[TeF4(OH)]- in aqueous media, distorted square pyramid, spin multiplicity 1 | ωB97M-V/SMD//B3LYP-D4 with no outer waters | IAO charge on Te 2.25 e | ⟨q_IAO⟩ of the F ligands -0.70 e | IAO partial charge of the OH ligand -0.47 e | IAO charge on the most positive H 0.407 e